Computed values

A palladium substitutional on aluminum (PdAl) in indium aluminum phosphide InAlP2 [#115] was studied in DD-RSH-CAM (remark: less sure for a partly filled d or f shell), where its (+/0) level relative to the valence band maximum equals 0.32 eV, its (+/0) level's depth below the conduction band minimum equals 2.05 eV, its (0/-) level relative to the valence band maximum equals 0.82 eV, its (0/-) level's depth below the conduction band minimum equals 1.55 eV, its (-/2-) level relative to the valence band maximum equals 1.60 eV and its (-/2-) level's depth below the conduction band minimum equals 0.77 eV.
Within r²SCAN+rVV10//rev-vdW-DF2, the reaction CH3OH* → CH3* + OH* on Mo(110) precovered with 8.9 Cl per nm² (1.12 nm² cell) (remark: the same calculation in rev-vdW-DF2 missed its lab check on clean surfaces' barriers; the layer rearranges into a higher form than its reference, and a lower one may exist) is found to have an energy barrier for the surface reaction from the adsorbed initial state of 1.49 eV, a reverse activation barrier from the separately adsorbed products of 2.11 eV and a TS energy vs. gas-phase reactant of 1.25 eV.
Within r²SCAN, an In atom (with a share of the trapped electrons; neighbours O at 2.22, 2.26, 2.32 and 2.35 Å; nearest metal Zn at 2.97 Å; 1.72 Å from the defect) at an O vacancy (charge 0; the missing O was bonded to 3 In and 1 Zn; nearest metals In at 1.7 Å, Zn at 1.8 Å, In at 2.1 Å, In at 2.6 Å and Zn at 3.5 Å) in amorphous In-Ga-Zn oxide (In:Ga:Zn = 2:1:2) (remark: such values missed their lab check, which had only other elements; a learned potential made the glass) is found to have a ¹¹⁵In NMR quadrupolar coupling parameter C_Q of -176 MHz and an EFG asymmetry parameter η of 0.66.
An O atom (bonded to 2 In and 2 Zn; 3.23 Å from the defect) at an O vacancy (charge 0; the missing O was bonded to 1 In, 1 Ga and 1 Zn; nearest metals Ga at 1.4 Å, Zn at 1.6 Å, In at 2.1 Å, Zn at 3.3 Å and Zn at 3.4 Å) in non-crystalline In–Ga–Zn oxide with [In]:[Ga]:[Zn] = 5:1:3 was studied in HSE06 on r²SCAN geometries (remark: such values missed their lab check; a learned potential made the glass), where its ¹⁷O NMR quadrupolar coupling parameter C_Q equals -1.69 MHz.